DFT results

At the rVV10 level, a 2D sheet of BaSe<sub>2</sub>O<sub>5</sub> (C2/c) (layer count 1) shows a cleavage energy E<sub>cl</sub> of 0.4 J/m².
At the HISS level, a KPbF<sub>2</sub>Br(100) slab (Cmcm) (8.9-Å-thick slab) (remark: doubtful: it includes the strain energy of another functional's geometry) shows a surface energy per unit area of 0.3 J/m².
According to hybrid DFT (HSE06), Ti5SiCN3 (Imm2) (remark: doubtful: the cell and its end members may not have kept one structure) has an energy of mixing ΔE<sub>mix</sub> (reference states: Ti<sub>5</sub>C<sub>2</sub>N<sub>3</sub> and Ti<sub>5</sub>Si<sub>2</sub>N<sub>3</sub>, both in space group Immm) of 195.2 meV/atom.
At the hybrid DFT (HSE06) level, a neutral Zn-on-In antisite in ZnIn2Se4 (P-42m) (28-atom cell, from the pure elements) (remark: doubtful: it includes the strain energy of another functional's geometry) shows an energy of formation of 1.4 eV.
According to DFT (r2SCAN), Ti<sub>2</sub>Ni (Fmmm) has a density of states within about 0.4 eV of the Fermi energy of 0.814 states/eV per atom.
According to hybrid DFT (HSE06), Mg<sub>5</sub>Ta<sub>3</sub>N<sub>8</sub> (R-3m) has a density of states within about 0.4 eV of the Fermi energy of 0.136 states/eV per atom.
At the DD-RSH-CAM level, Cd substituting for Al in LiHfPtAl (F-43m) (on 1 of 8 sublattice sites) (remark: doubtful) shows a net spin magnetization integrated over the cell of 1 μB.
According to AM05, a Zr<sub>2</sub>InAl(110) slab (Pmmm) (7.5-Å-thick slab) has a vacuum work function of 3.8 eV.
According to PET-MAD-S 1.6 (machine-learned potential), Al substituting for Pd (next to 7 Pd and 5 Ti) in Ti<sub>2</sub>Pd<sub>3</sub> (C2/m) (on 1 of 18 sublattice sites) has an energy of substitution of 0.3 eV.
According to DFT (r2SCAN), NbIr (P21/m) has a density of states within about 0.2 eV of the Fermi energy of 0.626 states/eV per atom and a Fermi-surface average of v<sub>F</sub> of 5.177 10⁵ m/s.
At the DFT (r2SCAN) level, MgYLuNi<sub>9</sub> (R3m) shows an incompressibility of 152 GPa.
According to HSE12s, the (010) surface of La2C2O (C2/c) (6.4 Å film) (remark: doubtful: it includes the strain energy of another functional's geometry) has a surface energy per unit area of 0.8 J/m².
According to SCAN+rVV10, IrPtSn<sub>4</sub> (P4/mmm) (remark: doubtful: it includes the strain energy of another functional's geometry) has a formation energy of -0.5 eV atom⁻¹.
According to DFT (PBEsol), YHf<sub>5</sub>N<sub>6</sub> (C2/m) has a formation energy of -1.9 eV atom⁻¹.
At the hybrid DFT (HSE06) level, LaGaSbBi (C222<sub>1</sub>) (remark: doubtful: it includes the strain energy of another functional's geometry) shows a formation energy of -0.8 eV atom⁻¹.
At the AM05 level, a neutral Sr-on-La antisite (site 3 of 3) in SrLa3Au4 (P4/mmm) (32-atom cell) shows a density of states within about 0.4 eV of the Fermi energy of 0.776 states/eV per atom.